DFT results

crystal & space group & system & theory & remark & total magnetic moment per atom [μB per atom] & observed \\
\hline
Nb6CoPt & Pm-3 & - & PBEsol & - & 0.06 & - \\
tetragonal InMnZr$_2$ & P4/mmm & at 7.5 GPa & AM05 & - & 0.70 & - \\
MnFe4 & C2/m & +3.6% biaxial strain in the (001) plane, other dimensions held & PBEsol & - & 1.93 & - \\
cubic Pd$_{12}$Cr & Im-3 & - & r2SCAN-L & not the ground state & 0.09 & - \\
triclinic VTaCuO$_6$ & P-1 & P-1 order with 67% unlike pairs & r2SCAN & not the ground state & 0.11 & - \\
tetragonal Pt$_3$Fe & I4/mmm & +0.75% biaxial strain in the (001) plane & HSE06 & - & 1.19 & unstrained Pt3Fe (disordered fcc, Fm-3m): saturation moment per atom 1 μB (disordered by cold working, low temperature) \\
cubic Co$_4$IrTi & F-43m & +1.2% uniaxial strain along [001] & MS-B86bl & doubtful & 1.03 & - \\
rhombohedral CoLa$_2$MgO$_6$ & R-3 & +1.6% uniaxial strain along [0001], other dimensions held & PBEsol & - & 0.10 & - \\
rhombohedral AlRh$_3$Ce$_2$ & R-3m & on the lattice of La2Rh3Al & r2SCAN & - & 0.28 & - \\
Mn6NiBi2 & P-62m & - & PBEsol & not the ground state & 2.26 & - \\
monoclinic C$_{10}$H$_{24}$N$_2$NiO$_6$ & C2 & at 4 GPa & rVV10 & - & 0.05 & - \\
cubic VSrO$_3$ & Pm-3m & - & SCAN & doubtful & 0.20 & - \\
CoPt12Pd3 & P4/mmm & - & vdW-DF & - & 0.25 & - \\
BiNi2GaO6 & R3 & - & HSEsol & - & 0.20 & - \\
Cu3Au-type Ni$_3$Pt & - & +3% uniaxial strain along [110] & optPBE-vdW & - & 0.60 & unstrained Ni3Pt (Cu3Au type, Pm-3m): saturation moment per atom 0.415 μB (0 K, ordered state) \\
rhombohedral CrW$_3$ZrN$_5$ & R3m & - & PBEsol & doubtful: the cell's symmetry or starting geometry may have kept it from a lower structure & 0.25 & - \\
Ti2Ag3 & P4/nmm & - & LDA & - & 0.09 & - \\
Ba2CoOsO6 & P4/mmm & P4/mmm order with 33% unlike pairs & LDA & - & 0.30 & - \\
cubic CuCo$_4$Zr & F-43m & spins parallel & BLYP & - & 0.77 & - \\
monoclinic MoNbTi$_2$Se$_8$ & Cm & +1% biaxial strain in the (100) plane & HSE06 & - & 0.09 & - \\
Co15AgSn4 & P4/mmm & - & PBEsol & - & 0.91 & - \\
monoclinic C$_{26}$H$_{12}$Br$_4$FeO$_2$S$_{12}$ & C2/c & -2% biaxial strain in the (001) plane & HSE06+D3(BJ) & - & 0.07 & - \\
orthorhombic Ni$_8$Fe$_3$Mn & Fmmm & +1.5% shear strain between [001] and [010] & PBEsol & - & 1.32 & - \\
orthorhombic Ni$_7$PtCoFe$_3$ & Pmm2 & - & MS-B86bl & - & 1.36 & - \\
rhombohedral Ru$_3$TiBa$_4$O$_{12}$ & R-3m & at 7.5 GPa & AM05 & - & 0.11 & - \\
NiGeO3 & R32 & - & r2SCAN & - & 0.40 & - \\
rock-salt uranium monobismuthide & - & - & r2SCAN & - & 1.48 & - \\
Cr2Ru3Sn & P4/mmm & on the lattice of Cr2Ru3Al & BEEF-vdW & - & 0.51 & - \\
cubic NbCrSr$_2$O$_6$ & Fm-3m & spins alternating (111) planes & r2SCAN & - & 0.00 & - \\
cubic ZnIrCrTi & F-43m & spins up-up-down-down & LDA & - & 0.00 & - \\
Ce3FeSn & Pm-3m & - & PBEsol+SOC & - & 0.18 & - \\
ZnMn2CrO6 & R3 & +0.75% biaxial strain in the (0001) plane & SOGGA11 & - & 0.40 & - \\